alpha-quartz SiO₂ [#154], S_O–S_O complex, charge +1, spin 1/2, about C2 symmetry, nucleus: O with 2 Si at 1.60 to 1.62 Å, 2.89 Å from the atom with the most spin, mean of 2 alike; hybrid DFT (HSE06); isotropic ¹⁷O hyperfine constant A_iso -9.64 MHz; axial component of the ¹⁷O hyperfine tensor, (A∥ − A_iso)/2 -3.60 MHz; oxygen-17 quadrupole coupling constant (QCC) -5.15 MHz; asymmetry parameter η 0.17; N↑ − N↓ in the atom's Voronoi cell 0.022 electrons; atomic s spin population ρ_s (PAW sphere) 0.001 electrons
α-In₂Se₃-like monolayer Ga₂Se₃, at +4% biaxial strain, in a form with both metals fourfold, on the polar form's lattice; DFT (r2SCAN) (remark: not checked against measurements); energy relative to the polar phase -67.85 meV per 5-atom cell
gaseous La(allyl)3⁺, doublet, cation of: tris(allyl)lanthanum; ωB97X-D3(BJ); net atomic charge of lanthanum in the Hirshfeld scheme 0.77 e; least positive Hirshfeld charge on one allyl ligand -0.08 e; most positive Hirshfeld charge on one allyl ligand 0.38 e; Hirshfeld N_α − N_β for the La atom 0.09; lowest Hirshfeld spin population on one allyl ligand 0.00; highest Hirshfeld spin population on one allyl ligand 0.9
tetragonal (P42/nmc) Hf0.5Zr0.5O2 with Ga on 9.38% of the cation sites and P on 9.38% of the cation sites, stress-free, one quasi-random Hf13Zr13Ga3P3O64 cell; r2SCAN+rVV10 (remark: the tetragonal cell is distorted, and is tetragonal only on average); volume per cation site 32.96 Å^3
the reaction RhCl(CO)2* → RhCl(CO)* + CO* on Rh(211) precovered with 11.2 H per nm², 1.07 nm² cell; RPBE//rev-vdW-DF2 (remark: the barrier may be too high, as the path starts above the reactants' lowest state; any barrier to entering the layer is left out); TS energy vs. gas-phase reactant -1.64 eV
GaAlAs₂:C (P-4m2, 12.5% of Al sites, [C] = 1.4×10²¹ cm⁻³), ordered alloy supercell, periodic charge-neutral doping, pristine r2SCAN lattice constants, SOC not included; DFT (r2SCAN) (remark: not checked against measurements); calculated mean energy of the in-gap dopant band (majority spin, VBM = 0) 1.15 eV; calculated E_min − E_VBM for the majority-spin impurity band in the gap 0.62 eV; calculated top of the spin-up (majority) in-gap impurity band, referenced to the valence band top 1.31 eV; filling fraction of the dopant-induced majority-spin band in the gap 66 %; C character of the majority-spin in-gap impurity band 21 %; projection of the spin-up (majority) in-gap impurity band onto the atoms adjacent to C 37 %
amorphous Ta2O5 with 4.7 OH per nm², surface O atom (bonded to H and Ta, and to Mo of the adsorbate; 1.9 Å below the adsorbate-free surface's top heavy atom) beside intact adsorbed MoO2Cl2, coverage 0.79 per nm²; HSE06 ΔSCF on r2SCAN+rVV10 geometries (remark: its lab check passed, but had no case like this; one small patch, and a learned potential made the glass; the surface is metastable, as it has a lower form); BE(O 1s) relative to E_vac of the surface prior to adsorption (single-line experimental calibration) 537.05 eV; O 1s BE shift from the substrate signal 1.73 eV
Ge4SeS3 [P-1], N on S's site, an ordered alloy, on the 2i site with 3 Ge neighbours at a mean 2.44 Å, with the pure elements as reservoirs; rev-vdW-DF2 with HSE06 band edges (remark: not checked against measurements); defect formation enthalpy with the Fermi energy at midgap 1.55 eV; favored charge state for the Fermi level at the gap center -1 e
ruthenium (101̄0) (clean starting surface, added oxygen coverage 13.1 nm⁻²), recoil ejection of RuO from the surface, single trajectory, E_recoil = 10.74 eV, whole-group kick of RuO (shared ligands counted) outward along the normal, 8 Ru-Ru + 2 Ru-O + 2 O-Ru anchoring bonds, Ru depth 1.59 Å below the highest atom, 0.92 nm² cell at 0 K; r2SCAN molecular dynamics; magnetisation integrated within the RuO group's atomic spheres at t = 13.91 fs 0.00 Bohr magnetons; magnetisation integrated within the RuO group's atomic spheres at t = 27.79 fs 1.32 Bohr magnetons; magnetisation integrated within the RuO group's atomic spheres at t = 42.79 fs 1.38 Bohr magnetons; magnetisation integrated within the RuO group's atomic spheres at t = 59.58 fs 1.74 Bohr magnetons; magnetisation integrated within the RuO group's atomic spheres at t = 80.44 fs 2.44 Bohr magnetons; magnetisation integrated within the RuO group's atomic spheres at t = 107.44 fs 3.23 Bohr magnetons
periclase (MgO), Ga_Mg–B_Mg complex, charge-state-specific ground-state geometry; DFT (r2SCAN) (remark: not checked against measurements); ε(2+/0) − E_v 4.25 eV; pressure coefficient of the (+2/0) transition level relative to the valence band maximum 34 meV/GPa; d(E_C − E_T)/dp, +2/0 level 27 meV/GPa
gas-phase reaction Ti(iBu)(OMe)3 → Ti(OMe)3 + iBu; PBE0-D3(BJ); reaction entropy at 298 K and 1 bar 209 J/(mol K)
Si2CN4 [Aea2], Bi on Si's site; r2SCAN with HSE06 band edges + a polaron self-interaction correction (remark: such peaks were too low in GaN; this method missed its lab check on levels); PL peak position for radiative electron capture by the 0 charge state 2.98 eV
reaction ZrCp2Cl2* + H* → ZrCp2Cl* + HCl* on Al-terminated D023-ZrAl3(110); r2SCAN+rVV10//rev-vdW-DF2 (remark: the same calculation in rev-vdW-DF2 missed its lab check; the path's real top is probably higher; only an estimate, as no saddle converged); E_a relative to separately adsorbed reactants 1.81 eV
α-Ga₂O₃ (R-3c) with Si/(Si+Ga) = 3.12% (1.3×10²¹ cm⁻³), non-SOC calculation, ordered array of neutral impurities, host at its undoped r2SCAN lattice constants; LAK on r2SCAN geometries (remark: the same calculation in HSE06 missed its lab check); calculated Δ(E_C − E_V) of the pristine host with the same density n of jellium-compensated electrons -0.014 eV; optical mass of the pristine host at the same free-electron density with compensating jellium 0.438 m_0; bare plasma energy of the jellium-doped host at the same electron density 2.02 eV
O–O-preserving pathway for Zr–N cleavage by H₂O₂(aq) in a Zr(OH)₃-NHZr(OH)₃ cluster representing the oxidized surface of zirconium nitride, extra explicit waters: 3, etchant: 1 M, path: new group binds to the metal first; r2SCAN-D4/SMD//B3LYP-D4 (remark: this method missed its lab check; the change with temperature is unreliable; the metal has fewer neighbors than in many solids, so may react far more easily than its film; the metal may hold too few waters; ωB97M-V's barriers on metals are below measured ones; forms with a further bridge, which can be much lower, were left out); log10 of the pseudo-first-order Eyring rate constant per bond in s⁻¹ at 80 °C and 1 mol/L etchant 5.1
a-In-Zn-O (cation ratio In:Zn = 1:1), O atom (bonded to 3 In; 3.11 Å from the defect) at an O vacancy holding two H (charge 0; as two H on metals; the missing O was bonded to 3 In and 1 Zn; nearest metals Zn at 1.9 Å, In at 2.1 Å, In at 2.2 Å, In at 2.8 Å and In at 3.0 Å); DFT (r2SCAN) (remark: such values missed their lab check; a learned potential made the glass); ¹⁷O quadrupolar coupling constant C_Q 5.59 MHz; electric field gradient asymmetry parameter 0.45
single Cl atom adsorbed on clean ZrN(100); RPBE (remark: the same calculation in r2SCAN+rVV10 missed its lab check on barriers; the program warned about an electronic state); E_a for hopping along the fast-diffusion direction 0.260 eV
2H-WSe₂ (space group P63/mmc) with Re replacing 3.12% of the W atoms (5.0×10²⁰ cm⁻³), bulk, neutral dopants in a periodic supercell, pristine r2SCAN+rVV10 lattice constants, C2v site symmetry, SOC neglected; TASK on r2SCAN+rVV10 geometries (remark: not checked against measurements; another form is close in energy, and other methods may prefer it); calculated mean energy of the in-gap dopant band (majority spin, VBM = 0) 0.93 eV; calculated E_min − E_VBM for the majority-spin impurity band in the gap 0.86 eV; calculated top of the spin-up (majority) in-gap impurity band, referenced to the valence band top 0.99 eV; filling fraction of the dopant-induced majority-spin band in the gap 100 %; Re character of the majority-spin in-gap impurity band 33 %; projection of the spin-up (majority) in-gap impurity band onto the atoms adjacent to Re 13 %
the aqueous equilibrium [CeF4(H2O)4] ⇌ [CeF4(OH)(H2O)2]⁻ + H2O + H⁺; ωB97M-V/SMD//B3LYP-D4 with 12 explicit outer waters (remark: this method missed its lab check; the method's mean absolute error on like measurements is 1.6 log units); acid dissociation exponent at 25 °C 6.7; ΔG° of reaction at 25 °C 38.1 kJ/mol
cubic diamond (C), S_C–Mg_C complex, Q = -1, S = 1/2, point group ~Cs; PBEsol on HSE06 geometries (remark: this charge is never the stable one; probably depends on the cell's size); total net spin on carbon atoms 0.83 electrons; total net spin on magnesium atoms 0.00 electrons; total net spin on sulfur atoms 0.17 electrons
non-crystalline InGaZnO₄ carrying 6.9 OH per nm² of surface, N atom (in C6H18N3Ta; bonded to 2 C and Ta; N-C 1.46 Å, N-Ta 1.94 Å) of the adsorbed product of the step O-H* + O-Ta(NMe2)4* → (O)2Ta(NMe2)3* + HNMe2 (earlier: Ta(NMe2)5 binds at O-H and loses NMe2 as HNMe2), θ = 0.86 nm⁻²; PBEsol ΔSCF on r2SCAN+rVV10 geometries (remark: its lab check passed, but had no case like this; one small patch, and a learned potential made the glass; the surface is metastable, as it has a lower form; the product may have lower forms); BE(N 1s) relative to E_vac of the surface prior to adsorption (single-line experimental calibration) 403.99 eV
gas-phase dissociation NiF(iPr-amd) → NiF + iPr-amd, iPr-amd: N,N'-diisopropylacetamidinato; r2SCAN-D4//ωB97X-D3(BJ) (remark: not checked against measurements; an electronic state is unsure); dissociation energy at 0 K 4.12 eV
amorphous InGaZnO_x (In/Ga/Zn molar ratio 1/4/1), Ga atom (bonded to 4 O; 4.00 Å from the defect) at an O vacancy holding one H (charge -1; as H on metal; the missing O was bonded to 3 Ga and 1 Zn; nearest metals Ga at 1.5 Å, Ga at 1.8 Å, Zn at 2.2 Å, Ga at 2.4 Å and Zn at 3.4 Å); DFT (r2SCAN) (remark: not checked against measurements; a learned potential made the glass; it may ionize in a larger cell; metals trap two of the electrons, and in HSE06 such forms are almost never as stable as charge +1; without the cell's charged background, about 0.2 eV higher per unit of positive charge; with the core hole its sign may differ); Ga 1s BE shift (initial state only) vs. mean Ga BE of the defect-free film 0.37 eV; initial-state Ga 1s core-level shift (CLS) from the same atom's binding energy in the pristine structure 0.05 eV
amorphous Al₂O₃ surface with an F coverage of 7.2 nm⁻², ligand transfer F* + NbCl5 → Cl* + NbFCl4, which hands Cl to a top Al atom (originally bonded to 2 O and 2 F), 1.11 nm² slab cell; r2SCAN+rVV10 (remark: one patch of a glass that a learned potential made; the surface is metastable, as it has a lower form); Cl-Al separation at the saddle point (bond formed in the reaction) 2.15 angstrom; Nb-F separation at the saddle point (bond formed in the reaction) 1.95 angstrom; niobium-chlorine distance in the transition-state geometry, for the bond that breaks 3.38 angstrom; fluorine-aluminum distance in the transition-state geometry, for the bond that breaks 2.11 angstrom; lower-bound estimate of the imaginary harmonic frequency at the transition state 58 cm^-1